formula	symmetry	functional	result
Co4RhAl5	P4/mmm	r2SCAN + SOC	orbital moment μ_L of Rh for spins parallel to the c axis 0.004 Bohr magnetons
WFePd4	P4/mmm	r2SCAN + SOC	orbital moment μ_L of Fe for spins parallel to the c axis 0.058 Bohr magnetons; m_orb(Fe) for M ∥ a 0.042 Bohr magnetons
C₆H₈GdNO₉S	P1̄	r2SCAN + SOC	Gd orbital moment for magnetization along [1 0.16 0.01] 0.014 Bohr magnetons; Gd orbital moment for magnetization along [0.15 1 0.65] 0.014 Bohr magnetons
La2TiAu3Ge4	P-4m2	r2SCAN + SOC	orbital moment μ_L of La for spins parallel to the c axis -0.004 Bohr magnetons; orbital moment μ_L of Ti for spins parallel to the c axis -0.011 Bohr magnetons; m_orb(Ti) for M ∥ [110] -0.035 Bohr magnetons
AlCoIrZr	F4̄3m	r2SCAN + SOC	orbital moment μ_L of Co for spins parallel to the c axis 0.033 Bohr magnetons; orbital moment μ_L of Ir for spins parallel to the c axis 0.022 Bohr magnetons; m_orb(Co) for M ∥ a 0.035 Bohr magnetons; m_orb(Ir) for M ∥ a 0.010 Bohr magnetons
FeCoNiPt	Pmmm	r2SCAN + SOC	orbital moment μ_L of Fe for spins parallel to the c axis 0.063 Bohr magnetons; orbital moment μ_L of Ni for spins parallel to the c axis 0.013 Bohr magnetons; orbital magnetic moment of iron with spins along the b axis 0.061 Bohr magnetons; orbital magnetic moment of cobalt with spins along the b axis 0.073 Bohr magnetons
Ir₃Mn	C2/m	r2SCAN + SOC	Mn orbital moment for magnetization along [−0.20 0.90 1] 0.071 Bohr magnetons; Mn orbital moment for magnetization along [0.14 1 −0.15] 0.081 Bohr magnetons
AgCrSe₂	P6₃/mmc	r2SCAN + SOC	orbital moment μ_L of Cr for spins parallel to the c axis 0.010 Bohr magnetons; orbital moment μ_L of Se for spins parallel to the c axis 0.006 Bohr magnetons; m_orb(Cr) for M ∥ a -0.009 Bohr magnetons
CrSiTi	P6̄2m	r2SCAN + SOC	orbital moment μ_L of Cr for spins parallel to the c axis 0.000 Bohr magnetons; m_orb(Cr) for M ∥ a -0.003 Bohr magnetons
ZrMn2	P63/mmc	r2SCAN + SOC	m_orb(Zr) for M ∥ a -0.012 Bohr magnetons; m_orb(Zr) for M ∥ [120] -0.009 Bohr magnetons
LaMn₂NP	Cmcm	r2SCAN + SOC	orbital magnetic moment of manganese with spins along the b axis 0.012 Bohr magnetons; m_orb(Mn) for M ∥ a 0.009 Bohr magnetons
Co₂YZr₂	I4/mmm	r2SCAN + SOC	orbital moment μ_L of Y for spins parallel to the c axis -0.004 Bohr magnetons; orbital moment μ_L of Co for spins parallel to the c axis 0.032 Bohr magnetons; m_orb(Y) for M ∥ a -0.005 Bohr magnetons; m_orb(Co) for M ∥ a 0.028 Bohr magnetons